When V substituting for Ge (site 2 of 2) in Ge3N4 in P31c (1 in 12) is calculated with r2SCAN+D3(BJ), the substitution energy E_sub is -1.02 eV.
We ran PBEsol on Fe at the Pt position (FePt) in PtNi3CuAl3 in #99 (1 in 4) and found that its substitution energy E_sub is 1.46 eV.